DFT results

| compound | symmetry | system | functional | result |
|---|---|---|---|---|
| (11-20)-oriented rhombohedral In5P4As surface | R-3m | film thickness 5.8 Å | DFT-r2SCAN | mean distance to the closest neighbouring atom 2.699 Å; slab thickness between the outermost nuclei 3.979 Å; smallest interatomic separation 2.676 Å |
| Ti2ZnN MAX phase | - | F incorporated on the N sublattice (FN), 1/8 substitution | DFT-HSE06 | N(E) within ~0.4 eV of E_F 0.370 states/eV per atom |